DFT results

Q: What does r2SCAN+rVV10 give for V₄SiTe₄ (space group No. 55)?
A: The average V Bader charge is 0.96 e, the average Si Bader charge is -1.20 e and the average Te Bader charge is -0.66 e.

Task: estimate the r²SCAN result for GaPtYLa (space group No. 38).
Answer: average La Bader charge 1.33 e, average Y Bader charge 1.63 e, average Pt Bader charge -1.96 e and average Ga Bader charge -1.01 e

Q: What does r²SCAN give for Pt₂CaSr₂ (space group No. 127)?
A: The average Sr Bader charge is 1.28 e and the average Pt Bader charge is -1.72 e.

Q: What does r²SCAN give for AlH3 (space group Cmcm)?
A: The average Al Bader charge is 2.37 e and the average H Bader charge is -0.79 e.

Q: What does r²SCAN give for Li₆Te₂S (space group No. 139)?
A: The average Li Bader charge is 0.88 e, the average Te Bader charge is -1.75 e and the average S Bader charge is -1.79 e.

Task: estimate the r²SCAN result for Sc2Zr3Sb3 (space group P63/mcm).
Answer: average Sc Bader charge 1.26 e, average Zr Bader charge 1.04 e and average Sb Bader charge -1.87 e

Q: What does r2SCAN+rVV10 give for InCaSb (space group No. 139)?
A: The average Ca Bader charge is 1.39 e, the average In Bader charge is 0.01 e and the average Sb Bader charge is -1.40 e.

Task: estimate the r2SCAN+U result for Sr3TiVO7 (space group I4mm).
Answer: average Sr Bader charge 1.60 e, average Ti Bader charge 2.37 e, average V Bader charge 2.20 e and average O Bader charge -1.34 e

Q: What does r²SCAN give for In7Ga (space group Fm-3m)?
A: The average In Bader charge is 0.02 e and the average Ga Bader charge is -0.13 e.

Q: What does r²SCAN give for ZnIr₄B₃ (space group No. 47)?
A: The average Ir Bader charge is -0.37 e, the average Zn Bader charge is 0.61 e and the average B Bader charge is 0.29 e.

Task: estimate the r²SCAN result for CdGaSbO5 (space group C2/c).
Answer: average Cd Bader charge 1.39 e, average Ga Bader charge 1.96 e, average Sb Bader charge 3.12 e and average O Bader charge -1.29 e

Task: estimate the r²SCAN result for NbWIr2 (space group Pmmm).
Answer: average Nb Bader charge 1.27 e, average W Bader charge 0.84 e and average Ir Bader charge -1.05 e